DFT results

We ran DFT-HSE06 on K3Au3Bi2 (Pmmn) and found that its calculated E_gap is 0.99 eV.
When Ti3Al2B4N3 (P-3m1) is calculated with DFT-PBE, the ΔH_f is -1.16 eV atom⁻¹.